monoclinic hafnium(IV) oxide in P2₁/c, nearest-neighbor N_{O}–N_{O} pair, 3-fold Hf-coordinated O site (mean distance 2.08 Å) and 3-fold Hf-coordinated O site (mean distance 2.08 Å), total magnetic moment 0 μB for q = 0 and 1 μB for q = -1, metastable configuration for q = -1 by HISS (remark: it has rearranged away from the named sites; one charge is never the lowest (negative U); this method missed its lab check) → E(0/−) - E_VBM 5.67 eV, E_CBM - E(0/−) 0.91 eV
OH-terminated amorphous SiO₂ (4.1 OH nm⁻²), band of the Si-O stretch of O bonded to Hf and Si (mixed with the symmetric Hf-O stretch of O bonded to Hf and Si; motion of the slab's own bonds; the higher in wavenumber of 2 such; one mode per cell) at the reacting site before the step (O)2HfCl2* + H2O → (O)2HfCl(OH)* + HCl (earlier: HfCl4 binds at O-H and loses Cl as HCl, then the grafted group loses Cl as HCl to another O-H), A_cell = 1.5 nm² by r²SCAN+rVV10 (remark: such values missed their lab check in r2SCAN+rVV10; one small patch, and a learned potential made the glass) → harmonic vibrational frequency 1121 cm^-1, harmonic frequency ω of the deuterated analog (D for H) 1120 cm^-1